Simulation summary

| crystal | system | theory | remark | activation barrier from the adsorbed reactant [eV] |
|---|---|---|---|---|
| formation of Mo((CH3)3CN)* and CH3C(CH2)(CH3)N* from the adsorbed Mo(CH3C(CH2)(CH3)N)((CH3)3CN) complex on Mo(110) | - | rev-vdW-DF2 | this method missed its lab check; a ligand is bound by another atom than usual; the saddle has no imaginary mode on a rigid slab; the barrier may be too low, as DFT didn't follow the whole path | 0.92 |
| reaction Ru(C6H6)(chd)* → Ru(C6H6)* + chd* on Ru(0001) precovered with 5.0 O per nm² | 1.59 nm² cell, chd: 1,3-cyclohexadiene | optB88-vdW//rev-vdW-DF2 | the same calculation in rev-vdW-DF2 missed its lab check on clean surfaces' barriers; the path may rise further; only an estimate, as no saddle converged | 1.18 |
| the reaction CCHCHCHCCHCH2CO* → CH2CHCCHCHCHC* + CO* on Rh(111) | - | r2SCAN+rVV10//rev-vdW-DF2 | the same calculation in rev-vdW-DF2 missed its lab check; the slab's lower magnetic state isn't used | 0.79 |
| the reaction IrH(PF3)3* → Ir(PF3)3* + H* on Ir(111) | - | r2SCAN+rVV10//rev-vdW-DF2 | the same calculation in rev-vdW-DF2 missed its lab check | 0.04 |